strontium aluminum niobate (space group Fm-3m), under biaxial strain of +3% in the (001) plane by HSE06+BSE → binding energy of the first direct exciton 0.631 eV, n(589 nm) with excitonic effects 2.185
CaSnTeO6 (space group P312), +3% strain applied along the [1-100] axis by HSE06+BSE → binding energy of the first direct exciton 1.022 eV, n(589 nm) with excitonic effects 1.927
potassium hexafluoroaluminate (space group I4/m) by G0W0+BSE → binding energy of the first direct exciton 1.773 eV, n(589 nm) with excitonic effects 1.380 [experiment: K3AlF6 (I41/a): refractive index 1.377 (at 589 nm)]
C6H8N2 (space group P21/c), at 1.5 GPa by G0W0+BSE → binding energy of the first direct exciton 2.267 eV, n(589 nm) with excitonic effects 1.783
CH4N2O (space group Pnma), at a pressure of 6 GPa by HSE06+BSE → binding energy of the first direct exciton 1.530 eV, photon energy of the first optically allowed exciton resonance 5.748 eV, n(589 nm) with excitonic effects 1.795
wurtzite-derived Mg2PN3, uniaxial [010] strain of +2.4%, laterally clamped by HSE06+BSE → binding energy of the first direct exciton 0.600 eV, n(589 nm) with excitonic effects 2.120
LaHO2 (space group P21/m), on the lattice of TbHO2 by HSE06+BSE (remark: doubtful) → binding energy of the first direct exciton 0.686 eV, n(589 nm) with excitonic effects 2.102
CuNCO (space group P21/m), +0.75% biaxial strain in the (001) plane by G0W0+BSE → binding energy of the first direct exciton 1.334 eV, photon energy of the first optically allowed exciton resonance 4.313 eV, n(589 nm) with excitonic effects 1.925